DFT results

At the r²SCAN level, Nb2V5Cu3 (Amm2) shows a magnetic moment of 0.04 μB/atom. According to r²SCAN, lanthanum monofluoride (P42/mmc) has a magnetic moment of 0.15 μB/atom. According to r²SCAN+U, BaMgVF6 (P-31m) has a magnetic moment of 0.00 μB/atom. At the r²SCAN+rVV10 level, magnesium telluride (P4/nmm) shows a magnetic moment of 0.00 μB/atom. According to r²SCAN+rVV10, Li25CaBi9 (P63/mcm) has a magnetic moment of 0.00 μB/atom. According to r²SCAN, Zr3PtB3 (Cmcm) (remark: the magnetic order is undecided) has a magnetic moment of 0.01 μB/atom. At the r²SCAN level, DyZr3N2 (I4/mmm) (remark: 4f moments left out) shows a magnetic moment of 0.00 μB/atom. At the r²SCAN+U level, NiSiO4 (Cm) shows a magnetic moment of 0.14 μB/atom.